Simulation summary

formula  space group  case  functional  remark  substitution energy [eV]
ordered SnSi₁.₅Ge₁.₅C  C2  antimony substitutional on tin (Sb_Sn), 1 in 6  HSE06  doubtful: it includes the strain energy of another functional's geometry  0.6
CoIrMn₄Si₂  P4̄m2  iron substitutional on iridium (Fe_Ir), 1 in 4  PET-OMat-S (machine-learned potential)  -  0.2
β-ZrSi  Cmcm  platinum substitutional on silicon (Pt_Si), 1 in 12  r²SCAN+rVV10  -  0.0
ordered Mg₀.₄Zn₀.₆Se₀.₄Te₀.₆  Cm  aluminum substitutional on zinc (Al_Zn) (site 1 of 3), 1 in 9  PBEsol+D3(BJ)  doubtful: it includes the strain energy of another functional's geometry  1.2
W₂Ba₃O₉  R3̄c  gallium substitutional on tungsten (Ga_W), 1 in 4  r²SCAN+rVV10  -  8.5
ordered ZnSe₀.₇₅Te₀.₂₅  Amm2  bismuth substitutional on tellurium (Bi_Te), 1 in 4  optB88-vdW  doubtful: it includes the strain energy of another functional's geometry  2.0
Pb2ZrNbO6  R3m  Bi substituting for Pb (site 1 of 2), 1 in 8  PET-OMAD-S (machine-learned potential)  -  1.1
Fe₈Mo₃Nb  P3m1  nickel substitutional on iron (Ni_Fe) (site 4 of 4), 1 in 24  HSE06  doubtful: it includes the strain energy of another functional's geometry  -0.4